{"formula": "HfO2", "case": "(001) film, about 10 Å thick, with Se for the outermost O", "xc": "HSE06@PBE", "theoretical band gap E_g [eV]": 3.40}